Simulation summary

DFT-HSE06 predicts that rhombohedral Rb₄SSe (space group R3̄m, No. 166) has a lattice constant a of 5.604 Å and a lattice constant c of 27.45 Å.
DFT-r2SCAN predicts that Na_{Si} (site 6 of 7) in 21R-CSi (3.57% Na) has a lattice constant a of 3.085 Å, a lattice constant c of 53.17 Å, a mean distance from the doped site to its 4 nearest neighbours of 2.344 Å and a change in volume per atom of 1.123 %.
DFT-r2SCAN predicts that orthorhombic CuMg₅Rh₆ (space group Immm, No. 71) has a lattice constant a of 4.337 Å, a lattice constant b of 6.115 Å, a lattice constant c of 13.00 Å, a density of 7.730 g/cm³, a mean distance to the nearest neighbour of 2.619 Å and a shortest distance between two atoms of 2.593 Å.
r2SCAN+D3(BJ) gives 1T-S₂Ti a lattice constant a of 3.403 Å and a lattice constant c of 5.698 Å. In the lab, it shows a = 3.407, c = 5.689 Å.
DFT-r2SCAN predicts that Sn_{Pb} in cubic K₂O₃Pb₂ (space group I2₁3, No. 199) (1 in 8) has a lattice constant a of 8.441 Å, a mean distance from the doped site to its 3 nearest neighbours of 2.056 Å and a change in volume per atom of -0.319 %.
DFT-r2SCAN gives tetragonal Hf₄In₅Sc (space group P4/mmm, No. 123) a lattice constant a of 3.112 Å and a lattice constant c of 22.13 Å.
DFT-r2SCAN gives trigonal Cd₅S₃Se₃Zn (space group P3m1, No. 156) a lattice constant a of 4.183 Å and a lattice constant c of 20.70 Å.
DFT-PBEsol predicts that Tc substituting for Re in Ba2CaReO6 (space group I4/m) (1 in 4) has a lattice constant a of 5.867 Å, a lattice constant c of 8.336 Å, a mean distance from the doped site to its 6 nearest neighbours of 1.937 Å and a change in volume per atom of -0.121 %.
DFT-r2SCAN gives rhombohedral HfP₂Sr (space group R3m, No. 160) a lattice constant a of 3.881 Å and a lattice constant c of 21.16 Å.
DFT-r2SCAN predicts that α-AuTi has a lattice constant a of 3.323 Å and a lattice constant c of 6.096 Å. Experiment gives it a = 3.33 Å (TiCu type (B11), room-temperature phase).
DFT-r2SCAN predicts that Sn_{In} (site 1 of 6) in trigonal AlIn₃N₄ (space group P3m1, No. 156) (1 in 18) has a lattice constant a of 3.435 Å, a lattice constant c of 22.39 Å, a mean distance from the doped site to its 4 nearest neighbours of 2.074 Å and a change in volume per atom of 0.159 %.
DFT-r2SCAN gives N_{C} (site 1 of 2) in orthorhombic C₃Hf₄O (space group Cmmm, No. 65) (1 in 12) a lattice constant a of 6.542 Å, a lattice constant b of 9.201 Å, a lattice constant c of 3.255 Å, a mean distance from the doped site to its 6 nearest neighbours of 2.266 Å and a change in volume per atom of -0.523 %.